First-principles data

Within DFT-PBEsol, Ag replacing Cd (3-fold site) in rhombohedral Cd$_{4}$KP$_{3}$ (space group #166) (doped with 25% silver and biaxially strained by -3% in the (0001) plane) is found to have a unit-cell edge length a of 4.199 Å, a c of 36.14 Å, an average of the 3 shortest interatomic distances from the doping site of 2.442 Å and a change in average atomic volume of 0.604 %.
Br substituting for Te in InTe (space group I4/mcm) (1 in 16) was studied in DFT-PBEsol (remark: doubtful), where its unit-cell edge length a equals 8.231 Å and its c equals 7.085 Å.
Within DFT (LDA), Se replacing S in pyrite-type copper disulfide (1 of 16 replaced) is found to have a unit-cell edge length a of 5.679 Å, an average distance from the impurity site to its closest neighbour of 2.176 Å and a change in average atomic volume of 1.182 %.
Ge replacing As in hexagonal PtAs (space group #194) (doped with 25% germanium) was studied in DFT (r2SCAN), where its unit-cell edge length a equals 3.857 Å, its c equals 5.470 Å, its average of the 6 shortest interatomic distances from the doping site equals 2.598 Å and its change in average atomic volume equals -1.064 %.
tetragonal ordered ZrGe$_{0.5}$Si$_{0.5}$O$_{4}$ (space group #82) was studied in DFT-PBEsol, where its unit-cell edge length a equals 4.805 Å and its c equals 10.50 Å.
Al replacing Si (site 1 of 2) in monoclinic ordered Ge$_{0.25}$Si$_{0.75}$O$_{2}$ (space group #10) (1 of 12 replaced) was studied in DFT-PBEsol, where its unit-cell edge length a equals 4.259 Å, its length of lattice vector b equals 2.740 Å, its c equals 8.543 Å, its average of the 6 shortest interatomic distances from the doping site equals 1.871 Å and its change in average atomic volume equals 0.902 %.
trigonal ordered MoS$_{1.5}$Te$_{0.5}$ (space group #156) was studied in PBE+D3(BJ), where its unit-cell edge length a equals 3.229 Å and its c equals 12.44 Å.
Within DFT-PBE, hexagonal Ti$_{3}$B$_{2}$Si (space group #194) is found to have a unit-cell edge length a of 3.148 Å and a c of 18.40 Å.
Within DFT-PBEsol, a two-dimensional (2D) nanosheet of B$_{2}$PN is found to have a unit-cell edge length a of 2.853 Å, an avg. NN distance r$_{NN}$ of 1.558 Å, a height difference Δz between the highest and lowest atoms of 0.000 Å, an avg. distance from N to its 3 NNs of 1.516 Å and an avg. distance from P to its 3 NNs of 1.806 Å.
trigonal Al$_{2}$GaP$_{3}$ (space group #156) was studied in DFT-PBEsol, where its unit-cell edge length a equals 3.860 Å and its c equals 9.452 Å.
Within DFT-PBE, N replacing O (4-fold site) in monoclinic yttrium niobate (space group #13) (1 of 16 replaced) is found to have a unit-cell edge length a of 5.100 Å, a length of lattice vector b of 5.500 Å, a c of 5.400 Å, an average distance from the impurity site to its closest neighbour of 1.984 Å and a change in average atomic volume of 0.708 %.
Within DFT-PBEsol, tetragonal Ga$_{2}$NAs (space group #115) is found to have a unit-cell edge length a of 3.595 Å and a c of 5.077 Å.
tetragonal Ga$_{2}$InPAs$_{2}$ (space group #119) was studied in DFT-PBEsol, where its unit-cell edge length a equals 4.043 Å, its c equals 17.26 Å, its theoretical density equals 5.122 g cm⁻³, its avg. NN distance r$_{NN}$ equals 2.452 Å and its shortest interatomic distance d$_{min}$ equals 2.403 Å.
Within DFT (LDA), Ge replacing Si in quartz (silica) (space group #154) (1 of 9 replaced) is found to have a unit-cell edge length a of 4.880 Å, a c of 5.395 Å, an average of the 4 shortest interatomic distances from the doping site of 1.727 Å and a change in average atomic volume of 0.496 %.
Cd replacing Sb (3-fold site) in orthorhombic Sb$_{2}$SSeI$_{2}$ (space group #31) (1 of 8 replaced) was studied in PBE+D3(BJ), where its unit-cell edge length a equals 4.030 Å, its length of lattice vector b equals 8.602 Å, its c equals 10.29 Å, its average of the 3 shortest interatomic distances from the doping site equals 2.718 Å and its change in average atomic volume equals -0.232 %.
As replacing S in trigonal Cd$_{3}$SSe$_{2}$ (space group #164) (1 of 4 replaced) was studied in DFT-PBEsol, where its unit-cell edge length a equals 3.940 Å, its c equals 9.678 Å, its average of the 6 shortest interatomic distances from the doping site equals 2.754 Å and its change in average atomic volume equals 0.877 %.